Q: What does r²SCAN give for AgCIrSc$_{2}$ (No. 123)?
A: The average QTAIM atomic volume of Sc is 10.8 Å^3, the average QTAIM atomic volume of Ir is 23.3 Å^3, the average QTAIM atomic volume of Ag is 25.5 Å^3 and the average QTAIM atomic volume of C is 11.3 Å^3.